{"formula": "Co self-adatom on Co(0001) in the presence of 0.25 ML N", "xc": "r²SCAN+rVV10", "remark": "not checked against measurements; the added element's arrangement is assumed", "surface migration energy by the hopping mechanism, easiest direction [eV]": 0.985}
{"formula": "amorphous oxide with a metal composition of In:Ga:Zn = 1:1:4", "case": "H atom (neighbours Zn at 1.63 Å (which has 3 O), Zn at 1.95 Å (3 O); nearest O at 2.60 and 2.63 Å) at an O vacancy holding two H (charge 0; as two H on metals; the missing O was bonded to 1 In and 3 Zn; nearest metals Zn at 1.9 Å, Zn at 2.1 Å, Zn at 2.3 Å, In at 2.6 Å and Zn at 3.1 Å)", "xc": "DFT (r2SCAN)", "remark": "such values missed their lab check, which had only other elements; a learned potential made the glass", "nuclear quadrupole coupling constant C_Q of ²H [MHz]": 0.046, "EFG asymmetry parameter η": 0.52}
{"formula": "OH⁻ attack on a SiH3-GeH3 cluster representing SiGe with Si–Ge bond rupture in aqueous medium", "case": "3 further explicit waters, etchant at 1 mol/L, associative path", "xc": "ωB97M-V/C-PCM//B3LYP-D4", "remark": "this method missed its lab check; the change with temperature is unreliable; ωB97M-V's barriers for Ge and SiGe are far above those from measured etch rates", "log10 k (Eyring, per bond, k in s⁻¹, 80 °C, 1 M etchant)": 4.6}
{"formula": "Cr adatom on a free-standing GaSe monolayer containing a single top-layer Se vacancy", "case": "at its deepest site", "xc": "r²SCAN+rVV10", "height above the mid-plane of the sheet [Å]": 0.07, "electrons lost by Cr according to Bader charge analysis [e]": 0.47, "Hirshfeld-partitioned spin magnetization on Cr [μB]": 2.25, "net spin moment [μB]": 2, "minimum Cr–Ga distance [Å]": 2.39, "minimum Cr–Se distance [Å]": 2.65}